DFT results

With HSE06, we obtain for the (110) surface plane of full-Heusler ScPd2Sn (11.5 Å thin film) a calculated band gap Eg of 0.00 eV. When bulk ScPd2Sn (BiF3 type, Fm-3m) is measured, the band gap is 0 eV (a metal, no gap).

Calculations on Re_{Ru} in B20 ruthenium monosilicide (substituted fraction x = 1/16) with PBEsol yield a substitution energy of 0.90 eV.

With OFR2, we obtain for Ru substituting for Co in CoSn2 (I4/mcm) (1 in 8) (remark: doubtful: it includes the strain energy of another functional's geometry) a substitution energy of -0.37 eV.

With r²SCAN, we obtain for Nb_{Ta} in orthorhombic TaIrSi (Pnma) (substituted fraction x = 1/8) a unit-cell parameter a of 6.403 Å, a b lattice parameter of 3.783 Å, a length of lattice vector c of 7.276 Å, a mean dopant–neighbour distance over the 15 closest atoms of 2.952 Å and a relative change in volume per atom of 0.105 %.